orthorhombic Hf3Nb3Pd2 intermetallic (Immm, no. 71); r2SCAN; energy of formation: -0.2 eV/atom
orthorhombic Y3NbN4 (yttrium niobium nitride) (Cmmm, no. 65); vdW-DF3-opt1; energy of formation: -1.8 eV/atom